crystal & symmetry & system & theory & remark & enthalpy of formation [eV per atom] & measured \\
\hline
TiWGe$_{2}$Si$_{2}$ & C2 & - & MACE-MPA-0 (machine-learned potential) & - & -0.29 & - \\
BaSr2Nb3O9 & P-3m1 & - & DFT-PBEsol & - & -2.96 & - \\
GaS (gallium monosulfide) & R-3m & two-dimensional crystal, number of layers: 1 & DFT (LDA) & doubtful: it includes the strain energy of another functional's geometry & -0.71 & - \\
Ca$_{2}$Mg$_{4}$AsBi$_{3}$ & P3m1 & - & MS2 & doubtful: it includes the strain energy of another functional's geometry & -0.64 & - \\
InAlN2 & I-42d & - & DFT-r2SCAN & doubtful: it includes the strain energy of another functional's geometry & -0.87 & - \\
Cs₂IrCl₆ & Fm3̄m, cubic & - & PET-OMat-S (machine-learned potential) & - & -1.42 & - \\
rock-salt BaS & Fm-3m & - & PBE+D3(BJ) & doubtful: it includes the strain energy of another functional's geometry & -2.25 & formation enthalpy -440 kJ/mol, or -2.3 eV/atom (NaCl type (B1), 298 K) \\
Ge5C3 & P-43m & - & LAK & doubtful: it includes the strain energy of another functional's geometry & 0.61 & - \\
YCI & C2/m & - & SevenNet-0 (machine-learned potential) & doubtful: it includes the strain energy of another functional's geometry & -0.98 & - \\
ScVTe$_{10}$ & Amm2 & - & MACE-MPA-0 (machine-learned potential) & doubtful: it includes the strain energy of another functional's geometry & -0.34 & - \\
Sr$_{2}$HfSnO$_{6}$ & C2/m & - & WC & doubtful: it includes the strain energy of another functional's geometry & -2.96 & - \\
Co$_{3}$Fe$_{2}$NiP$_{4}$ & Pmm2 & - & DFT (LDA) & doubtful: it includes the strain energy of another functional's geometry & -0.60 & - \\
ZrSnS$_{4}$ & P2/m & two-dimensional crystal, number of layers: 1 & DFT-r2SCAN & doubtful: it includes the strain energy of another functional's geometry & -1.08 & - \\
Al$_{3}$In$_{3}$S$_{7}$ & Pm & - & DFT-r2SCAN & doubtful: it includes the strain energy of another functional's geometry & -0.86 & - \\
Ca2Si2As3Br3 & Cm & - & DFT (LDA) & doubtful: it includes the strain energy of another functional's geometry & -0.84 & - \\
ordered Cs$_{0.5}$K$_{0.5}$Cl & Cmcm & - & PET-MAD-S 1.6 (machine-learned potential) & - & -2.22 & - \\
C14 Be$_{2}$Cr & - & - & vdW-DF-cx & doubtful: it includes the strain energy of another functional's geometry & -0.24 & - \\
Cs2ZnCdCl3Br3 & P3m1 & - & PET-OMAD-S (machine-learned potential) & - & -1.46 & - \\
LaCo$_{2}$Ge & R-3m & - & DFT-r2SCAN & - & -0.25 & - \\
ordered Sc$_{0.6}$Al$_{0.4}$N & C2/m & - & PET-OMAD-S (machine-learned potential) & - & -1.72 & - \\
ordered Sn$_{0.5}$Ge$_{0.5}$Se & Cmc2$_{1}$ & - & SCAN & doubtful: it includes the strain energy of another functional's geometry & -0.24 & - \\
Ti$_{2}$Sn$_{2}$S$_{4}$TeSe$_{3}$ & - & two-dimensional crystal & MACE-MPA-0 (machine-learned potential) & - & -0.70 & - \\
Al$_{4}$PAs$_{2}$Sb & Pmm2 & - & DFT-PBE & - & -0.41 & - \\
Ni$_{2}$AsBi & P-6m2 & - & PBE+rVV10L & doubtful: it includes the strain energy of another functional's geometry & -0.10 & - \\